Simulation summary

orthorhombic LiAlSi₂O₆ [C222, orthorhombic], sulfur substitutional on oxygen (S_{O}) (3-fold site), substitution level 1/18 by r2SCAN meta-GGA => substitution energy 4.01 eV
triclinic TaNbAsP [P1, triclinic], tin substitutional on phosphorus (Sn_{P}) (next to 2 Nb and 4 Ta), substitution level 1/12 by r2SCAN meta-GGA => substitution energy 3.40 eV
B2 TiRu, nickel substitutional on ruthenium (Ni_{Ru}), substitution level 1/16 by HSE06 hybrid DFT => substitution energy 2.00 eV
orthorhombic MgZnSn [Cmc2₁, orthorhombic], gallium substitutional on zinc (Ga_{Zn}), substitution level 1/8 by DFT-LDA (remark: doubtful: it includes the strain energy of another functional's geometry) => substitution energy 0.14 eV
chalcopyrite BeGeAs₂, tellurium substitutional on arsenic (Te_{As}), substitution level 1/20 by MS0 (remark: doubtful: it includes the strain energy of another functional's geometry) => substitution energy 1.40 eV
Mg3Y3PdGa2 [P31m], Ca substituting for Y, 1 in 9 by AM05 (remark: doubtful: it includes the strain energy of another functional's geometry) => substitution energy 0.67 eV
triclinic HfSSe [P1̄, triclinic], chlorine substitutional on sulfur (Cl_{S}), substitution level 1/12 by rev-vdW-DF2 (remark: doubtful) => substitution energy -0.19 eV
orthorhombic pentaniobium trisilicide (Nb₅Si₃) [Fmmm, orthorhombic], germanium substitutional on silicon (Ge_{Si}) (9-fold site), substitution level 1/12 by r2SCAN meta-GGA => substitution energy 0.62 eV
monoclinic PtPdTe₂Se₂ [Pc, monoclinic], phosphorus substitutional on tellurium (P_{Te}) (next to 1 Pd, 2 Pt and 1 Se), substitution level 1/8 by r2SCAN meta-GGA (remark: doubtful: it includes the strain energy of another functional's geometry) => substitution energy 0.07 eV
wurtzstannite copper zinc silicon selenide, carbon substitutional on silicon (C_{Si}), substitution level 1/4 by DFT-LDA (remark: doubtful: it includes the strain energy of another functional's geometry) => substitution energy 3.97 eV
tetragonal tantalum phosphide (TaP) [I4₁md, tetragonal], tin substitutional on tantalum (Sn_{Ta}), substitution level 1/18 by optB88-vdW (remark: doubtful: it includes the strain energy of another functional's geometry) => substitution energy 4.64 eV
trigonal ordered AlTe₀.₅Se₀.₅ [P3m1, trigonal], zinc substitutional on aluminum (Zn_{Al}) (site 2 of 4), substitution level 1/16 by r²SCAN+D3(BJ) (remark: doubtful) => substitution energy 0.72 eV